DFT results

According to PBEsol, Fe substituting for Ga (site 3 of 8) in Ga8N3P3Sb2 (Cm) (6.25% Fe) has a density of electronic states g(E) within roughly 0.4 eV on either side of the Fermi level of 0.216 states/eV per atom, a spin polarization near the Fermi level of -36.24 %, a net spin magnetic moment per cell of 3.392 μ_B and a maximum spin magnetic moment on a single atom of 2.749 μ_B.

According to PBEsol, a monoclinic CuP4(010) slab (#14) (4.8 Å film) has a surface energy of 0.87 J/m2.

According to HSE06, rhombohedral GaInO2 (#166) (remark: doubtful: it includes the strain energy of another functional's geometry) has a ΔEf of -1.49 eV/atom.

According to PBEsol, tetragonal C3Mo8P (#89) has a ΔEf of 0.04 eV/atom.